Compound  Case  Functional  Remark  Log10 of the uptake rate on H-terminated Si over that on SiO2 (400 °C)  Log10 of the uptake rate on H-terminated Si over that on SiO2 (500 °C)  Log10 of the uptake rate on H-terminated Si over that on SiO2 (600 °C)
2×1 reconstruction of Si(100) saturated with one H per dimer atom, compared against amorphous SiO$_2$ carrying 4.1 OH per nm²  initial uptake of B2H6 with no inhibitor, partial pressure of the precursor: 10 Pa  transition-state theory on rev-vdW-DF2//r2SCAN+rVV10 (no better than guessing on published processes)  this method missed its lab check on sticking probabilities; first steps on ideal surfaces, not a film's selectivity; one patch of a glass that a learned potential made; the slab has a lower form; this approach missed its lab check on selectivity; uptake on H-terminated Si may be too low  -2.9  -2.3  -1.8